DFT results

We ran PBE0-D3(BJ)//ωB97X-D3(BJ) on TiI4 + N2H4 → Ti(NH2NH)I3 + HI (gas-phase protonolysis) (remark: the same calculation in ωB97M-V missed its lab check on activation energies) and found that its enthalpy of the singlet transition state for step 2 of 2 relative to the separated reactants at 298 K is -31.0 kJ/mol.

When the gas-phase protolysis Ni(acac)2 + N2H4 → Ni(NH2NH)(acac) + Hacac (Hacac: acetylacetone (enol), acac: acetylacetonate) is calculated with PBE0-D3(BJ)//ωB97X-D3(BJ) (remark: the same calculation in ωB97M-V missed its lab check on activation energies; a ground state's spin is unsure; spin-contaminated), the enthalpy of the singlet transition state for step 1 of 2 relative to the separated reactants at 298 K is 58.7 kJ/mol.

We ran PW6B95-D3(BJ)//ωB97X-D3(BJ) on the vapor-phase oxidative addition reaction between Rh(acac)(CO) and CH4 yielding RhH(acac)(CH3)(CO) (acac: acetylacetonate) (remark: the same calculation in ωB97M-V missed its lab check on activation energies) and found that its enthalpy of the singlet transition state for step 2 of 2 relative to the separated reactants at 298 K is -11.3 kJ/mol.

When the vapor-phase oxidative addition (OA) step RhH(CO)3 + HI → RhH2I(CO)3 is calculated with CCSD(T)//ωB97X-D3(BJ) (remark: the same calculation in ωB97M-V missed its lab check on activation energies; part of the path wasn't followed, so the barrier may be higher; its basis overbinds saddles with such heavy atoms, so the barrier is probably too low), the activation enthalpy ΔH‡ at 298 K relative to separated reactants (singlet pathway) is -21.9 kJ/mol.

We ran PBE0-D3(BJ)//ωB97X-D3(BJ) on the gas-phase addition of HCHO to MoO2Br2 to form Mo(HCOO)(OH)Br2 (remark: not checked against measurements) and found that its enthalpy of the singlet transition state for step 1 of 2 relative to the separated reactants at 298 K is 64.4 kJ/mol.

We ran CCSD(T)//ωB97X-D3(BJ) on the gas-phase ligand exchange BF3 + BCl3 → BClF2 + BCl2F (remark: not checked against measurements) and found that its enthalpy of the singlet transition state for step 2 of 2 relative to the separated reactants at 298 K is 66.8 kJ/mol.

We ran PBE0-D3(BJ)//ωB97X-D3(BJ) on the exchange reaction Co(CH2CHCH2)(CO)3(g) + BH3(g) → CoH(CO)3(g) + BH2CH2CHCH2(g) (remark: not checked against measurements) and found that its enthalpy of the singlet transition state for step 1 of 2 relative to the separated reactants at 298 K is 37.9 kJ/mol.

We ran PBE0-D3(BJ)//ωB97X-D3(BJ) on the exchange reaction Ga(CH3)3(g) + TiCl4(g) → Ga(CH3)2Cl(g) + Ti(CH3)Cl3(g) (remark: not checked against measurements; a lower saddle may exist) and found that its enthalpy of the singlet transition state for step 2 of 2 relative to the separated reactants at 298 K is 6.1 kJ/mol.

When the insertion RhCl(CO)2(g) + SiF2(g) → Rh(SiClF2)(CO)2(g) is calculated with r2SCAN-D4//ωB97X-D3(BJ) (remark: the same calculation in ωB97M-V missed its lab check on activation energies), the enthalpy of the singlet transition state for step 2 of 2 relative to the separated reactants at 298 K is -200.4 kJ/mol.

When the gas-phase insertion GeH4 + GeH2 → GeH3GeH3 is calculated with PW6B95-D3(BJ)//ωB97X-D3(BJ) (remark: the same calculation in ωB97M-V missed its lab check on activation energies; part of the path wasn't followed, so the barrier may be higher), the activation enthalpy ΔH‡ at 298 K relative to separated reactants (singlet pathway) is -39.9 kJ/mol.

When the gas-phase ligand exchange IrF6 + SiCl4 → IrClF5 + SiCl3F is calculated with PBE0-D3(BJ)//ωB97X-D3(BJ) (remark: not checked against measurements; strong spin-orbit coupling is left out), the transition-state enthalpy at 298 K (relative to the separated reactants, quartet path, step 2 of 2) is 105.0 kJ/mol.

We ran r2SCAN-D4//ωB97X-D3(BJ) on the gas-phase reaction Si(CH3)3(N(CH3)2) + Si(NH2)4 → Si(CH3)3(NH2) + Si(NH2)3(N(CH3)2) (second reactant: a molecular model of an amino group; surface modeled: silicon nitride) (remark: not checked against measurements) and found that its enthalpy of the singlet transition state for step 2 of 2 relative to the separated reactants at 298 K is 105.4 kJ/mol.

We ran ωB97M-V//ωB97X-D3(BJ) on the gas-phase ligand exchange Rh(acac)(cod) + AlH3 → RhH(cod) + AlH2(acac) (acac: acetylacetonate, cod: 1,5-cyclooctadiene) (remark: not checked against measurements; a lower saddle may exist) and found that its enthalpy of the singlet transition state for step 2 of 2 relative to the separated reactants at 298 K is -125.4 kJ/mol.

We ran PW6B95-D3(BJ)//ωB97X-D3(BJ) on the gas-phase reaction MoO2Br2 + SiH3OSiOSiH3 → MoO2(SiBr(OSiH3)2)Br (second reactant: a molecular model of a twofold Si, which is a silylene; surface modeled: silica) (remark: not checked against measurements) and found that its enthalpy of the singlet transition state for step 2 of 2 relative to the separated reactants at 298 K is -119.7 kJ/mol.

When the gas-phase reaction MoO2Br2 + Si(OSiH3)3 → MoO2Br + SiBr(OSiH3)3 (second reactant: a molecular model of an E′ centre, which is a threefold Si with an unpaired electron; surface modeled: silica) is calculated with PBE0-D3(BJ)//ωB97X-D3(BJ) (remark: not checked against measurements; part of the path wasn't followed, so the barrier may be higher), the transition-state enthalpy at 298 K (relative to the separated reactants, doublet path) is -25.9 kJ/mol.

When the gas-phase ligand exchange Ru(Me-amd)2(CO)2 + AlH3 → RuH(Me-amd)(CO)2 + AlH2(Me-amd) (Me-amd: N,N'-dimethylacetamidinate) is calculated with PBE0-D3(BJ)//ωB97X-D3(BJ) (remark: not checked against measurements; one step's saddle wasn't found in DFT), the enthalpy of the singlet transition state for step 1 of 2 relative to the separated reactants at 298 K is -91.1 kJ/mol.